Computed values

Formula, Space group, System, Functional, Remark, Energy of substitution [eV]
Ga4CaO7, C2/c, "substitutional Be impurity at the Ga site (site 2 of 2), 1 in 8", r2SCAN, -, 1.23
Ruddlesden-Popper SnBa2O4, -, "substitutional Ge impurity at the O site (next to 1 Sn), 1 in 20", PBEsol, -, 7.37
6R-TaS2, R3m, "Ni substituting for Ta (site 2 of 2), 1 in 8", vdW-DF-cx, doubtful: it includes the strain energy of another functional's geometry, 3.13
IrZr3Hf3Sb2, P31m, "substitutional Mo impurity at the Zr site, 1 in 9", r2SCAN, -, 2.02
AlZnTi3, C2/c, "substitutional Hg impurity at the Al site, 1 in 6", MACE-MPA-0 (machine-learned potential), -, 0.76
Ga4In4P3As5, P3m1, "substitutional Sn impurity at the P site (next to 3 Ga and 1 In), 1 in 9", r2SCAN, -, 1.43
CrHfSi, Pnma, "substitutional Y impurity at the Hf site, 1 in 8", MS1, doubtful: it includes the strain energy of another functional's geometry, 1.12
SnCa2GeSe4, P2/m, "substitutional Al impurity at the Ge site, 1 in 4", SevenNet-0 (machine-learned potential), -, -0.73
YBaBSe4, P21/m, "substitutional I impurity at the Se site (site 1 of 3), 1 in 16", PBEsol, -, 0.78
Ba3SiO5, I4/mcm, "substitutional Re impurity at the Si site, 1 in 4", LDA, doubtful: it includes the strain energy of another functional's geometry, 6.97
V3Ni, Pm-3n, "Bi substituting for Ni, 1 in 8", LDA, doubtful: it includes the strain energy of another functional's geometry, 2.32
In6AsSb5, P1, "substitutional Pb impurity at the In site (site 3 of 6), 1 in 18", r²SCAN+SOC, doubtful: it includes the strain energy of another functional's geometry, 1.02
In3Pt2, P-3m1, "substitutional Zn impurity at the In site (11-fold site), 1 in 18", r2SCAN, -, 0.27
Zr4FeNi, I422, "Cu substituting for Ni, 1 in 4", r2SCAN, -, 0.71
orthorhombic MgSiN2, -, "substitutional Cl impurity at the N site (site 2 of 2), 1 in 16", optB88-vdW, doubtful: it includes the strain energy of another functional's geometry, 5.26
SnPt2Ca2, C2/m, "substitutional As impurity at the Sn site, 1 in 6", PET-OMat-S (machine-learned potential), -, -0.06
ZnCoRh2Sc4, R-3m, "substitutional Ti impurity at the Sc site (next to 1 Co, 4 Rh, 6 Sc and 3 Zn), 1 in 16", PBEsol, -, 0.33
Bi2KCs5, P-6m2, "substitutional Ba impurity at the K site, 1 in 4", AM05, doubtful: it includes the strain energy of another functional's geometry, -0.21
VCrIr6, P-6m2, "Co substituting for Ir (site 2 of 2), 1 in 18", PET-OMat-S (machine-learned potential), -, 0.47
PtRh2Zr5, Fmmm, "substitutional Fe impurity at the Rh site, 1 in 8", PBEsol, -, 0.95
Heusler-type Mn3Si, -, "substitutional Au impurity at the Si site, 1 in 8", PBEsol, doubtful, 3.58
ZnTe, P6422, "substitutional C impurity at the Zn site, 1 in 12", PET-OMat-S (machine-learned potential), -, 5.36
Pt2FeTi, P4/mmm, "substitutional Ni impurity at the Fe site, 1 in 8", optB88-vdW, doubtful: it includes the strain energy of another functional's geometry, -0.16
BiSnCu2Au2, I4mm, "substitutional Ni impurity at the Au site (next to 1 Au, 4 Bi, 4 Cu and 1 Sn), 1 in 10", GAM, doubtful: it includes the strain energy of another functional's geometry, 0.40